At the HSE06 level, CoCuPd₂Sn₄ (No. 156) (remark: doubtful: it includes the strain energy of another functional's geometry) shows an enthalpy of formation of -0.24 eV/atom.
According to mBEEF, Ba₄BiITe₂ (No. 139) has an enthalpy of formation of -1.81 eV/atom.
According to r²SCAN+SOC, S₃Sc₂Se₃Zr₂ (No. 6) has an enthalpy of formation of -1.85 eV/atom.
At the PBEsol level, CdHfO₃ (No. 140) shows an enthalpy of formation of -2.51 eV/atom.